Calculated properties

Crystal & Case & Functional & Remark & ¹⁷O quadrupolar coupling constant C_Q [MHz] & EFG tensor asymmetry \\
\hline
amorphous In2O3 & O atom (bonded to 4 In; 3.97 Å from the defect) at interstitial H (charge -1; as a hydroxyl; nearest metals In at 2.7 Å, In at 2.8 Å, In at 2.9 Å, In at 3.0 Å and In at 3.1 Å) & r2SCAN & such values missed their lab check; a learned potential made the glass; it may ionize in a larger cell; metals trap two of the electrons, and in HSE06 such forms are almost never as stable as charge +1 & 3.11 & 0.82 \\